Simulation summary

Q: What does r2SCAN+rVV10 give for a film of Fm-3m PbTe (100) on I4/mmm Li2CN2 (101)?
A: The separation work is 0.43 J m-2, the shortest film–substrate distance is 2.74 Å and the interface dipole potential is 0.75 eV.